Q: What does DFT (PBEsol) give for a neutral nitrogen vacancy (VN) (next to 6 Nb) in TaNbN₂ [P3̄m1, trigonal] (32 atoms per supercell, pure elements as reference)?
A: The formation energy is 3.24 eV.

Q: What does SevenNet-l3i5 (machine-learned potential) give for a neutral lattice vacancy (VC) (site 1 of 2) in 2H graphite (carbon) (36 atoms per supercell, pure elements as reference) (remark: doubtful: it includes the strain energy of another functional's geometry)?
A: The formation energy is 7.40 eV.

Q: What does PBEsol+D3(BJ) give for neutral arsenic on the aluminum site (AsAl) (next to 4 As) in BAl₃P₂As₂ [P3m1, trigonal] (32 atoms per supercell, pure elements as reference) (remark: doubtful)?
A: The formation energy is 2.01 eV.

Task: estimate the revTPSS result for neutral silicon on the titanium site (SiTi) in C49-titanium disilicide (supercell of 30 atoms, under silicon-rich conditions) (remark: doubtful: it includes the strain energy of another functional's geometry).
Answer: formation energy 2.19 eV

Task: estimate the r2SCAN meta-GGA result for a neutral carbon vacancy (VC) in 2H-silicon carbide [P6₃mc, hexagonal] (in-plane strain: +1.5% biaxial, plane: (0001), cell size: 36 atoms, μ_C at the C-rich limit) (remark: doubtful: it includes the strain energy of another functional's geometry).
Answer: formation energy 5.40 eV

Task: estimate the LAK result for a neutral nitrogen interstitial (Nᵢ) in orthorhombic ditungsten carbide (supercell of 24 atoms, under tungsten-rich conditions) (remark: doubtful: it includes the strain energy of another functional's geometry).
Answer: formation energy 1.44 eV

Task: estimate the MACE-MPA-0 (machine-learned potential) result for neutral arsenic on the indium site (AsIn) (site 2 of 2) in InGaAs₂ [R3m, rhombohedral] (32 atoms per supercell, pure elements as reference).
Answer: formation energy 1.28 eV

Task: estimate the DFT (PBE) result for a neutral lithium interstitial (Liᵢ) in alpha-zinc phosphide (supercell of 40 atoms, under phosphorus-rich conditions).
Answer: formation energy -0.41 eV

Task: estimate the optB88-vdW result for a neutral S vacancy in HfTiSSe3 [P3m1] (24-atom cell, from the pure elements) (remark: doubtful: it includes the strain energy of another functional's geometry).
Answer: formation energy 4.28 eV

Q: What does DFT (PBE) give for a neutral titanium vacancy (VTi) (site 1 of 3) in Ti₃Mo₃Al₂C₄ [P3m1, trigonal] (48 atoms per supercell, pure elements as reference)?
A: The formation energy is 5.06 eV.

Q: What does DFT (PBE) give for a neutral titanium vacancy (VTi) in TaTiB₄ [P6/mmm, hexagonal] (24 atoms per supercell, pure elements as reference) (remark: doubtful: it includes the strain energy of another functional's geometry)?
A: The formation energy is 3.44 eV.

Q: What does DFT (PBE) give for a neutral Zr vacancy in beta-ZrSi [Cmcm] (24-atom cell, Zr-rich)?
A: The formation energy is 3.80 eV.

Task: estimate the TPSS result for a neutral fluorine interstitial (Fᵢ) in lithium iodate [P3, trigonal] (30 atoms per supercell, pure elements as reference) (remark: doubtful: it includes the strain energy of another functional's geometry).
Answer: formation energy 0.58 eV

Q: What does MACE-MPA-0+D3(BJ) (machine-learned potential) give for a neutral Mg-on-Zn antisite (site 3 of 4) in MgZn2O3 [Cm] (36-atom cell, from the pure elements)?
A: The formation energy is -2.54 eV.

Task: estimate the DFT-LDA result for a neutral lanthanum vacancy (VLa) (site 2 of 3) in La₃YO₆ [Cm, monoclinic] (30 atoms per supercell, pure elements as reference).
Answer: formation energy 12.99 eV

Q: What does SevenNet-0 (machine-learned potential) give for a neutral hydrogen interstitial (Hᵢ) in tungsten [Im3̄m, cubic] (32 atoms per supercell, pure elements as reference)?
A: The formation energy is 0.56 eV.

Q: What does DFT (PBE) give for neutral interstitial tellurium (Teᵢ) in ReSTe [I4̄m2, tetragonal] (24 atoms per supercell, pure elements as reference) (remark: doubtful: it includes the strain energy of another functional's geometry)?
A: The formation energy is 5.89 eV.

Task: estimate the DFT (PBEsol) result for a neutral oxygen vacancy (VO) (5-fold site) in magnesium titanate [C2/m, monoclinic] (30 atoms per supercell, pure elements as reference).
Answer: formation energy 6.07 eV

Task: estimate the DFT (PBEsol) result for a neutral S vacancy (6-fold site) in BaHfS3 [I4/mcm] (30-atom cell, from the pure elements).
Answer: formation energy 3.37 eV

Task: estimate the MACE-MPA-0 (machine-learned potential) result for a neutral germanium vacancy (VGe) (site 5 of 5) in Ge₅Si₃ [P3m1, trigonal] (supercell of 32 atoms, under silicon-rich conditions).
Answer: formation energy 2.62 eV

Q: What does DFT (PBE) give for neutral gadolinium on the yttrium site (GdY) in GdYSb₂ [R3̄m, rhombohedral] (28 atoms per supercell, pure elements as reference)?
A: The formation energy is 0.01 eV.

Q: What does SevenNet-0+D3(BJ) (machine-learned potential) give for a neutral tellurium vacancy (VTe) in wurtzite magnesium telluride [P6₃mc, hexagonal] (supercell of 36 atoms, under magnesium-rich conditions)?
A: The formation energy is 1.62 eV.

Task: estimate the DFT (PBEsol) result for a neutral As-on-Ru antisite in RuAsP [Pmn21] (24-atom cell, from the pure elements).
Answer: formation energy 4.04 eV

Q: What does DFT (PBE) give for a neutral strontium vacancy (VSr) (12-fold site) in n = 2 Ruddlesden–Popper Sr₃Ti₂O₇ (24 atoms per supercell, pure elements as reference)?
A: The formation energy is 8.59 eV.

Task: estimate the DFT (PBEsol) result for a neutral Si vacancy in orthorhombic PtSi [Pnma] (32-atom cell, Si-rich).
Answer: formation energy 1.01 eV

Task: estimate the revPBE+D3(BJ) result for neutral selenium on the antimony site (SeSb) in a sheet of antimony selenide (supercell of 35 atoms, under selenium-rich conditions) (remark: doubtful: it includes the strain energy of another functional's geometry).
Answer: formation energy 1.49 eV

Task: estimate the SevenNet-0 (machine-learned potential) result for a neutral oxygen vacancy (VO) (6-fold site) in CsNaH₂O₂ [Pm, monoclinic] (48 atoms per supercell, pure elements as reference).
Answer: formation energy 3.64 eV

Q: What does DFT (PBE) give for a neutral arsenic vacancy (VAs) (site 3 of 3) in In₂Al₃As₅ [C2, monoclinic] (40 atoms per supercell, pure elements as reference)?
A: The formation energy is 3.53 eV.

Q: What does DFT (PBE) give for a neutral nitrogen interstitial (Nᵢ) in WC-type molybdenum monocarbide (supercell of 36 atoms, under molybdenum-rich conditions)?
A: The formation energy is 3.45 eV.

Task: estimate the PET-OMat-S (machine-learned potential) result for a neutral tantalum vacancy (VTa) in Li₂BaTa₂O₇ [I4/mmm, tetragonal] (24 atoms per supercell, pure elements as reference).
Answer: formation energy 17.17 eV

Task: estimate the PET-OMat-S (machine-learned potential) result for a neutral hafnium vacancy (VHf) in Co₂HfSi₂ [I4/mmm, tetragonal] (25 atoms per supercell, pure elements as reference).
Answer: formation energy 3.82 eV

Q: What does PET-OMat-S+D3(BJ) (machine-learned potential) give for a neutral nitrogen vacancy (VN) (site 4 of 8) in Ge₃Si₃N₈ [Pm, monoclinic] (28 atoms per supercell, pure elements as reference)?
A: The formation energy is 4.20 eV.